DFT results

| crystal | case | theory | remark | out-of-plane electric field in the film (negative if it opposes the polarization) [MV/cm] |
|---|---|---|---|---|
| a shorted capacitor of polar (Pca21) Hf0.5Zr0.5O2 (001) between Si-ended CoSi2(001) electrodes | 8 cation planes thick, ordered alloy, fluorite-type CoSi2 strained to fit the film, abrupt single-domain model, polarization counted from cubic fluorite, with 1/2 O removed for each outermost cation at its top interface, polarized toward the top interface | TASK on r²SCAN+rVV10 geometries | not checked against measurements; the electrode is strained by up to 5.1% | -1.4 |